DFT results

RPBE//rev-vdW-DF2 gives the reaction SiCl2* → SiCl* + Cl* on Ru(0001) precovered with 15.7 Si per nm² (1.02 nm² cell) (remark: the layer is metastable) an activation barrier relative to the adsorbed reactant of 0.36 eV, a transition-state energy relative to the separately adsorbed products of 0.45 eV, an apparent activation barrier, referenced to the gas-phase reactant of -1.07 eV and a difference in gas-referenced transition-state energy between the covered and clean surfaces (covered − clean) of 1.31 eV.

optB88-vdW//rev-vdW-DF2 gives the reaction Mo(N(CH3)2)4* → Mo(N(CH3)2)3* + N(CH3)2* on Mo(110) precovered with 1.7 N(CH3)2 per nm² (1.75 nm² cell) (remark: the same calculation in rev-vdW-DF2 missed its lab check on clean surfaces' barriers) an activation barrier relative to the adsorbed reactant of 0.06 eV, an apparent activation barrier, referenced to the gas-phase reactant of -3.63 eV and a difference in gas-referenced transition-state energy between the covered and clean surfaces (covered − clean) of 0.31 eV.